Simulation summary

DFT (PBEsol) predicts that Hf₂O₈SiZr (I4̄m2) has a hole mass (harmonic mean over directions) of 2.671 m_e.
DFT (PBE) predicts that CdPbTe₂ (P3m1) (P = 1 GPa) has a hole mass (harmonic mean over directions) of 0.396 m_e.
DFT (PBEsol) predicts that C₃N₈Si₃ (R3) (remark: doubtful) has a hole mass (harmonic mean over directions) of 2.703 m_e.
Measurements on unstrained Se (trigonal, P3121) find a hole mass of 1.4 m_e (density-of-states). PBE+D3(BJ) gives selenium (P3₁21) (+0.75% equibiaxial strain in (0001)) a hole mass (harmonic mean over directions) of 0.237 m_e.
DFT (PBE) gives Sn3SiO8 (Immm) a hole mass (harmonic mean over directions) of 1.451 m_e.
DFT (PBEsol) gives zirconium(IV) sulfide (P2₁/c) (-1.6% equibiaxial strain in (010)) a hole mass (harmonic mean over directions) of 0.424 m_e, an energy relative to the unstrained cell of 3.076 meV/atom and a mean in-plane stress, positive in tension of -1.370 GPa.
revPBE predicts that Au₃NaSe₂ (P3̄m1) has a hole mass (harmonic mean over directions) of 0.402 m_e.
DFT (PBEsol) gives a nanosheet of magnesium metatitanate a hole mass (harmonic mean over directions) of 1.953 m_e and a mean in-plane Young's modulus of the sheet of 102.9 N/m.
DFT (PBE) predicts that AlN₃ScY (P3m1) has a hole mass (harmonic mean over directions) of 0.431 m_e.
mBJ gives cristobalite-type boron phosphate (-1.6% equibiaxial strain in (001)) a hole mass (harmonic mean over directions) of 5.091 m_e.
DFT (r2SCAN) gives BaPbHf2O6 (P4/mmm) (at 10 GPa) (remark: doubtful) a hole mass (harmonic mean over directions) of 1.484 m_e.
DFT (PBEsol) predicts that AlBN₂ (P3m1) (biaxially strained by +2% in the (0001) plane, cell otherwise fixed) has a hole mass (harmonic mean over directions) of 0.788 m_e, an energy relative to the unstrained cell of 11.37 meV/atom and a mean in-plane stress, positive in tension of 10.89 GPa.
AM05 gives Na₂NbO₆Ta (R3) (+1.5% equibiaxial strain in (0001)) (remark: doubtful) a hole mass (harmonic mean over directions) of 2.829 m_e.
LAK predicts that ordered Hf₀.₇₅Zr₀.₂₅O₂ (P2/m) (P = 3 GPa) has a hole mass (harmonic mean over directions) of 1.952 m_e.
PBE+D3(BJ) gives ordered W₀.₅Mo₀.₅S₂ (P6̄m2) (shear strain of +5.4% between the [11̄00] and [0001] directions) a hole mass (harmonic mean over directions) of 0.672 m_e, an energy relative to the unstrained cell of 3.051 meV/atom and a shear stress of 0.857 GPa.
GLLB-SC predicts that AlH₄Tl (I4/mcm) (+3% equibiaxial strain in (001)) has a hole mass (harmonic mean over directions) of 0.424 m_e.
r2SCAN+rVV10 predicts that ordered SnS₁.₅Se₀.₅ (Cm) (P = 3 GPa) has a hole mass (harmonic mean over directions) of 0.970 m_e.
Measurements on SiC (F-43m) find a hole mass of 0.45 m_e (3C). PBE+D3 predicts that 3C-silicon carbide has a hole mass (harmonic mean over directions) of 0.492 m_e.
GLLB-SC predicts that LiAsO3 (R-3c) (+0.5% biaxial strain in the (0001) plane) (remark: doubtful) has a hole mass (harmonic mean over directions) of 1.910 m_e.
DFT-LDA gives CdO₂Sn (Aem2) a hole mass (harmonic mean over directions) of 1.122 m_e.
PBE+U predicts that Pb2Zn2Se3Te (Pm) has a hole mass (harmonic mean over directions) of 0.631 m_e.
RPBE predicts that ordered Ge₀.₂Si₀.₈ (R3m) (+2% equibiaxial strain in (101̄0)) has a hole mass (harmonic mean over directions) of 0.185 m_e.
revTPSS gives CPbSiTe (R3m) (remark: doubtful: the gap is so narrow that the bands may be inverted) a hole mass (harmonic mean over directions) of 0.333 m_e.
mBJ predicts that ordered MgS₀.₅Se₀.₅ (R3̄m) (+1.2% equibiaxial strain in (112̄0)) has a hole mass (harmonic mean over directions) of 0.509 m_e.
PBE+D4 predicts that AgH₂O₂P (C2/m) has a hole mass (harmonic mean over directions) of 1.250 m_e.
optB88-vdW gives GaInO₃ (R32) (-1.5% equibiaxial strain in (112̄0)) (remark: doubtful) a hole mass (harmonic mean over directions) of 1.293 m_e.
RPBE gives BrCa₂Cl₅K₂ (Cmmm) (remark: doubtful) a hole mass (harmonic mean over directions) of 1.694 m_e.
DFT (PBEsol) gives Ag₂KPS₄ (I4̄2m) a hole mass (harmonic mean over directions) of 0.560 m_e.
DFT (PBEsol) gives strontium cerate (P3m1) (-3% equibiaxial strain in (0001)) (remark: doubtful) a hole mass (harmonic mean over directions) of 3.676 m_e.
DFT (PBE) predicts that ordered Zn₀.₅Cd₀.₅Te (P3m1) (uniaxial strain ∥ [112̄0]: -2.25%, transverse dimensions constant) has a hole mass (harmonic mean over directions) of 0.226 m_e, an energy relative to the unstrained cell of 3.570 meV/atom and a uniaxial stress, positive in tension of -1.413 GPa.
DFT (PBEsol) gives ordered Hf₀.₅Zr₀.₅O₂ (P2₁2₁2) a hole mass (harmonic mean over directions) of 2.386 m_e.
DFT (r2SCAN) predicts that AgNaO₆Rb₂Ti₂ (C2) (shear strain of +4.5% between the [001] and [010] directions) (remark: doubtful) has a hole mass (harmonic mean over directions) of 5.701 m_e.